| Crystal | Space group | Method | Result |
|---|---|---|---|
| Sr2PtSeO6 | C2/m | SevenNet-l3i5 (machine-learned potential) | Voigt–Reuss–Hill shear modulus 23.67 GPa; Hill-averaged Young's modulus 62.53 GPa; Poisson's ratio (Voigt–Reuss–Hill average) 0.321; speed of sound (longitudinal, polycrystalline) 3.903 km s⁻¹; isotropic aggregate V<sub>S</sub> 2.004 km s⁻¹; Debye temperature derived from elastic moduli 268.8 K |
| tetragonal InBP<sub>2</sub> | No. 115 | PET-OMAD-S (machine-learned potential) | lowest optical phonon frequency at Γ (imaginary shown as negative) 131.6 cm⁻¹ |